Computed values

Crystal  Space group  System  Method  Remark  Result
a 4-atom Pd cluster on hydroxylated monoclinic HfO2(-111), with 2.3 terminal OH and 2.3 bridging OH per nm²  -  lowest form found, unreacted with the surface  r²SCAN+rVV10  this method missed its lab check; may include a change of the surface itself  binding energy per atom against isolated adatoms (positive if bound) 0.12 eV; energy to detach one atom as an isolated adatom 0.93 eV; binding energy per atom against free atoms (positive if bound) 2.85 eV; energy to split into adsorbed clusters of 2 and 2 atoms 1.17 eV
shorted capacitor of polar (Pca21) Hf0.5Zr0.5O2 (001) on Ti-ended TiN(111) and under Al(111)  -  8 cation planes thick, ordered alloy, rock-salt TiN and fcc Al strained to fit the film, abrupt single-domain model, polarization counted from cubic fluorite, polarized toward the top interface  RPBE on r²SCAN+rVV10 geometries  not checked against measurements; the top electrode is strained by up to 6.9%; an electrode reconstructed  out-of-plane electric field in the film (negative if it opposes the polarization) 3.8 MV/cm
elementary step Ta(CH3O)4(NH)* → Ta(CH3OH)(CH3O)3N* on the N termination of ε-TaN(10-11)  -  -  harmonic transition-state theory on r²SCAN+rVV10//rev-vdW-DF2  the same calculation in rev-vdW-DF2 missed its lab check on barriers  log10 of the forward rate constant in s⁻¹ (200 °C) 1.3; log10 of the forward rate constant in s⁻¹ (300 °C) 3.6; log10 of the forward rate constant in s⁻¹ (400 °C) 5.1; log10 of the backward rate constant in s⁻¹ (300 °C) 7.5
CO2 adsorbate on the clean (0001) surface of titanium  -  not dissociated, surface concentration 0.84E14 cm-2  r²SCAN+rVV10  the slab's magnetism is unchecked; the slab's magnetism is probably much exaggerated  shortest bond from adsorbate O to surface Ti 2.11 Å; shortest bond from adsorbate C to surface Ti 2.08 Å; largest change in C-O bond length on adsorption 0.224 Å
a free-standing (-111) film of 6 cation layers cut from monoclinic (P21/c) HfO2  -  bare, doped with 1 Mg for Hf and 1 O vacancy per 44 Å² cell, dopants in the second cation layer  one-shot HSE06 on r²SCAN+rVV10 orbitals and geometries  not checked against measurements; includes a move of the O vacancy to the surface  solution energy (taking up rock-salt MgO and giving off monoclinic HfO2) 1.285 eV per Mg
P-doped 2H-WSe2 (P63/mmc) with 2.08% of Se sites substituted (6.7×10²⁰ cm⁻³)  -  layered bulk, neutral dopants in a periodic supercell, undoped r2SCAN+rVV10 lattice parameters, without SOC  LAK on r²SCAN+rVV10 geometries  the same calculation in HSE06 missed its lab check  calculated change in the band gap (undoped host with as many holes in jellium) 0.001 eV
HfF4 (-111) surface  -  reaction Hf* + 4 F* + H2(g) → Hf vacancy + HfHF3(g) + HF(g) at a top Hf atom (originally bonded to 6 F), surface unit cell of 1.78 nm²  ωB97M-V//r²SCAN+rVV10  r2SCAN+rVV10 missed its lab check on which materials etch  overall reaction energy per atom removed 4.95 eV
AlCl3* → AlCl2* + Cl* on Rh(100)  -  -  harmonic transition-state theory on optB88-vdW//rev-vdW-DF2  the same calculation in rev-vdW-DF2 missed its lab check on barriers; it probably has a faster way to split  log10 of the forward rate constant in s⁻¹ (200 °C) 11.8; log10 of the forward rate constant in s⁻¹ (300 °C) 11.9; log10 of the forward rate constant in s⁻¹ (400 °C) 12.1; log10 of the backward rate constant in s⁻¹ (300 °C, per site at unit coverages) 8.4; log10 of the reaction probability per collision from the gas (300 °C) 0.0
gaseous ZnMe(OEt)  -  name: ethoxo(methyl)zinc  G0W0@ωB97X-D3(BJ)//ωB97X-D3(BJ)  -  binding energy of occupied level 1 (counted from the highest, with levels of like energy grouped) 9.6 eV
F-modified TiN(100) (N → 3 F, 1.4 per nm²), initially bare  -  recoil ejection of TiF from the surface, collective outward surface-normal kick of TiF, 4 Ti-N and 1 Ti-F substrate bonds, Ti 1.79 Å below the highest atom, 0.71 nm² cell, 0 K  r²SCAN molecular dynamics  not checked against measurements; the threshold for a recoil of one of its atoms alone could be quite different  threshold recoil energy 8.18 eV; ratio of the threshold recoil energy to the frozen-atom removal energy 1.14
alpha-Al2O3  R-3c  Ca on Al's site next to Ge on Al's site, charge +2, spin 1, about C1 symmetry, nucleus: O with 4 Al at 1.87 to 2.19 Å and 1 O at 2.14 Å, with the most spin  HSE06  -  net p spin on the atom (in its PAW sphere) 0.450 electrons
SiO2-covered Si3N4  -  Si atom (bonded to 3 O at 1.61 to 1.65 Å and 1 Si at 2.43 Å; 1.3 Å from the defect's centre; 5.3 Å into the amorphous SiO2 from the other interface) at an O vacancy (charge 0; 5.2 Å into the amorphous SiO2 from the interface) in a stack  HSE06 ΔSCF  atoms' shifts narrowly missed their lab check; one small model of the interface; the frozen core made Si's shifts 12% too large in test molecules  core-level Si 2p binding-energy shift (relative to the same atom without the defect) -0.57 eV